- Co2Ni3Pd2 (010) (space group #44), film 8.8 angstroms in thickness: r²SCAN work function φ 4.7 eV
- ordered HfTe1.5Se2.5 (space group #6): HSE mean atomic volume 27 Å3/atom
- PdAuCuSn2, (11-20) film, about 9 Å thick (on the ordered crystal's own axes), with In for the outermost Sn: HSEsol theoretical VBM–CBM gap 0.0 eV
- tetragonal S2Si (space group #122), nickel dopant on a silicon site, site fraction 1/8: r²SCAN+SOC total spin moment per cell 1.998 μB, largest local magnetic moment (spin contribution) 0.964 μB, maximum absolute local orbital moment 0.034 μB